Crystal, Space group, Case, Method, Result
wurtzite GaAs, -, under biaxial strain of -1.5% in the (11-20) plane, GFN1-xTB (tight binding), "strain energy per atom 3.752 meV per atom; average in-plane normal stress (+ tensile, − compressive) -1.686 GPa"
cubic InN, -, +4.5% [110]/[001] shear strain, PBEsol+D3(BJ), strain energy per atom 6.999 meV per atom; shearing stress (τ) 3.258 GPa
half-Heusler TiNiGe, -, +2.4% uniaxial strain parallel to [111], SevenNet-l3i5 (machine-learned potential), "strain energy per atom 3.702 meV per atom; σ (uniaxial, tension positive) 3.385 GPa"
Ta3W3Mo2, #71, -1.2% uniaxial strain parallel to [001], PET-OMat-S (machine-learned potential), "strain energy per atom 1.748 meV per atom; σ (uniaxial, tension positive) -2.773 GPa"
ordered In0.5Al0.5P, #115, +2% uniaxial strain parallel to [001], r²SCAN, "strain energy per atom 2.161 meV per atom; σ (uniaxial, tension positive) 1.554 GPa"
Cs3AuGe4, Pmmn, -1.5% uniaxial strain along [010], r²SCAN, "strain energy per atom 0.687 meV per atom; σ (uniaxial, tension positive) -0.318 GPa"
CuAuSn, #139, under biaxial strain of +3% in the (001) plane, SevenNet-l3i5 (machine-learned potential), "strain energy per atom 8.418 meV per atom; average in-plane normal stress (+ tensile, − compressive) 2.254 GPa"
ordered Bi2S1.5Te1.5, #8, under biaxial strain of +1.5% in the (0001) plane, PET-OMat-S+D3(BJ) (machine-learned potential), "strain energy per atom 2.756 meV per atom; average in-plane normal stress (+ tensile, − compressive) 1.022 GPa"
La2AsN, #123, -1.2% uniaxial strain parallel to [110], GGA-PBEsol, "strain energy per atom 1.859 meV per atom; σ (uniaxial, tension positive) -2.121 GPa"
In2SnS, #122, "+4.5% (001) biaxial strain, out-of-plane dimension fixed", WC, "strain energy per atom 31.45 meV per atom; average in-plane normal stress (+ tensile, − compressive) 3.216 GPa"
ZrTiN2, C2, -1.5% biaxial strain in the (010) plane, PET-MAD-S 1.6 (machine-learned potential), "strain energy per atom 6.857 meV per atom; average in-plane normal stress (+ tensile, − compressive) -6.994 GPa"
C12H4I4O2S4, #2, under biaxial strain of -1% in the (100) plane, optPBE-vdW, "strain energy per atom 0.416 meV per atom; average in-plane normal stress (+ tensile, − compressive) -0.261 GPa"